DFT results

[r2SCAN meta-GGA] orthorhombic LaPd6Pt6 (space group Immm): plasma frequency = 3.59 eV, Fermi velocity vF (rms) = 2.63 ×10⁵ m/s, electrical resistivity times electron MFP = 11.4 ×10⁻¹⁶ Ω m², ħω_p,min = 3.26 eV, ωp,max = 4.08 eV, product of resistivity and electron mean free path along the most favourable axis = 9.75 ×10⁻¹⁶ Ω m²
[r2SCAN meta-GGA] tetragonal Mg2Pt9Sb (space group P4/mmm): plasma frequency = 3.81 eV, Fermi velocity vF (rms) = 3.71 ×10⁵ m/s, electrical resistivity times electron MFP = 13.8 ×10⁻¹⁶ Ω m², ħω_p,min = 2.85 eV, ωp,max = 4.21 eV, product of resistivity and electron mean free path along the most favourable axis = 11.4 ×10⁻¹⁶ Ω m²
[r2SCAN meta-GGA] orthorhombic Sr4Al5Ge6 (space group Cmc21): plasma frequency = 2.40 eV, Fermi velocity vF (rms) = 4.64 ×10⁵ m/s, electrical resistivity times electron MFP = 44.5 ×10⁻¹⁶ Ω m², ħω_p,min = 1.45 eV, ωp,max = 3.60 eV, product of resistivity and electron mean free path along the most favourable axis = 23.4 ×10⁻¹⁶ Ω m²
[r2SCAN meta-GGA] Ta2WCu (space group P4/mmm): plasma frequency = 4.67 eV, Fermi velocity vF (rms) = 3.74 ×10⁵ m/s, electrical resistivity times electron MFP = 9.72 ×10⁻¹⁶ Ω m², ħω_p,min = 4.40 eV, ωp,max = 5.17 eV, product of resistivity and electron mean free path along the most favourable axis = 8.55 ×10⁻¹⁶ Ω m²
[r2SCAN meta-GGA] Ta2Rh2Pt (space group C2/m): plasma frequency = 3.94 eV, Fermi velocity vF (rms) = 3.72 ×10⁵ m/s, electrical resistivity times electron MFP = 13.2 ×10⁻¹⁶ Ω m², ħω_p,min = 3.68 eV, ωp,max = 4.10 eV, product of resistivity and electron mean free path along the most favourable axis = 12.1 ×10⁻¹⁶ Ω m²
[r²SCAN+rVV10] monoclinic NiSe4 (space group P21/c): plasma frequency = 2.57 eV, Fermi velocity vF (rms) = 3.30 ×10⁵ m/s, electrical resistivity times electron MFP = 26.7 ×10⁻¹⁶ Ω m², ħω_p,min = 1.63 eV, ωp,max = 3.08 eV, product of resistivity and electron mean free path along the most favourable axis = 18.6 ×10⁻¹⁶ Ω m²
[r2SCAN meta-GGA] orthorhombic Ba2Au3Zn2 (space group Cmcm): plasma frequency = 3.10 eV, Fermi velocity vF (rms) = 4.21 ×10⁵ m/s, electrical resistivity times electron MFP = 24.1 ×10⁻¹⁶ Ω m², ħω_p,min = 2.95 eV, ωp,max = 3.34 eV, product of resistivity and electron mean free path along the most favourable axis = 22.1 ×10⁻¹⁶ Ω m²
[r2SCAN meta-GGA] tetragonal Hf4TiC5 (space group I4/m): plasma frequency = 3.55 eV, Fermi velocity vF (rms) = 6.96 ×10⁵ m/s, electrical resistivity times electron MFP = 28.4 ×10⁻¹⁶ Ω m², ħω_p,min = 3.52 eV, ωp,max = 3.61 eV, product of resistivity and electron mean free path along the most favourable axis = 27.6 ×10⁻¹⁶ Ω m²
[r2SCAN meta-GGA] YMn4Ga4Al4 (space group I4/mmm): plasma frequency = 3.65 eV, Fermi velocity vF (rms) = 4.20 ×10⁵ m/s, electrical resistivity times electron MFP = 18.0 ×10⁻¹⁶ Ω m², ħω_p,min = 3.63 eV, ωp,max = 3.69 eV, product of resistivity and electron mean free path along the most favourable axis = 16.7 ×10⁻¹⁶ Ω m²
[r2SCAN meta-GGA] Ca3Ni2Ga4 (space group C2/m): plasma frequency = 3.66 eV, Fermi velocity vF (rms) = 4.45 ×10⁵ m/s, electrical resistivity times electron MFP = 18.5 ×10⁻¹⁶ Ω m², ħω_p,min = 2.21 eV, ωp,max = 4.34 eV, product of resistivity and electron mean free path along the most favourable axis = 14.0 ×10⁻¹⁶ Ω m²
[r²SCAN+U] cubic BiCu6O8 (space group Fm-3m): plasma frequency = 0.29 eV, Fermi velocity vF (rms) = 1.14 ×10⁵ m/s, electrical resistivity times electron MFP = 757 ×10⁻¹⁶ Ω m²
[r2SCAN meta-GGA] V4Cr3Ru2 (space group P-3m1): plasma frequency = 2.90 eV, Fermi velocity vF (rms) = 3.65 ×10⁵ m/s, electrical resistivity times electron MFP = 23.9 ×10⁻¹⁶ Ω m², ħω_p,min = 2.48 eV, ωp,max = 3.09 eV, product of resistivity and electron mean free path along the most favourable axis = 21.1 ×10⁻¹⁶ Ω m²
[r2SCAN meta-GGA] Sc2Pd9Sn (space group P4/mmm): plasma frequency = 3.47 eV, Fermi velocity vF (rms) = 3.78 ×10⁵ m/s, electrical resistivity times electron MFP = 18.2 ×10⁻¹⁶ Ω m², ħω_p,min = 2.80 eV, ωp,max = 3.76 eV, product of resistivity and electron mean free path along the most favourable axis = 16.9 ×10⁻¹⁶ Ω m²
[r2SCAN meta-GGA] MnNi6Al (space group P4/mmm): plasma frequency = 5.18 eV, Fermi velocity vF (rms) = 4.83 ×10⁵ m/s, electrical resistivity times electron MFP = 10.1 ×10⁻¹⁶ Ω m², ħω_p,min = 5.12 eV, ωp,max = 5.21 eV, product of resistivity and electron mean free path along the most favourable axis = 10.0 ×10⁻¹⁶ Ω m²
[r2SCAN meta-GGA] monoclinic HfZr2Fe4As4 (space group Pm): plasma frequency = 1.04 eV, Fermi velocity vF (rms) = 1.63 ×10⁵ m/s, electrical resistivity times electron MFP = 80.0 ×10⁻¹⁶ Ω m², ħω_p,min = 0.76 eV, ωp,max = 1.20 eV, product of resistivity and electron mean free path along the most favourable axis = 62.6 ×10⁻¹⁶ Ω m²
[r2SCAN meta-GGA] Y3Ir2PdIn2Sn (space group Amm2): plasma frequency = 3.78 eV, Fermi velocity vF (rms) = 4.05 ×10⁵ m/s, electrical resistivity times electron MFP = 15.7 ×10⁻¹⁶ Ω m², ħω_p,min = 3.09 eV, ωp,max = 4.86 eV, product of resistivity and electron mean free path along the most favourable axis = 10.8 ×10⁻¹⁶ Ω m²